Calculated properties

Task: estimate the MACE-MPA-0 (machine-learned potential) result for the V-In compound V3In in P4/mmm.
Answer: minimum optical phonon frequency ω_min at the Γ point (imaginary modes negative) 81.59 cm⁻¹